DFT results

mBJ run on Sc2YAl2N5 in C2/m finished: average electron effective mass = 0.44 m₀
RPBE run on RbAgS in P4/nmm finished: formation energy from the elements = -0.67 eV per atom
r2SCAN meta-GGA run on TaNbP2 in Imm2, +0.5% biaxial strain in the (001) plane finished: a-axis length = 3.343 angstrom, lattice parameter b = 3.347 angstrom, unit cell dimension c = 34.19 angstrom, crystallographic density Dx = 8.745 g/cm3, avg. NN distance rNN = 2.535 angstrom, shortest Nb nearest-neighbour distance = 2.538 angstrom
PW91 run on Ti2ZrNbGe2Si6 in C222, biaxially strained by +1.6% in the (010) plane (remark: doubtful: it includes the strain energy of another functional's geometry) finished: total energy per atom referenced to zero strain = -5.678 meV per atom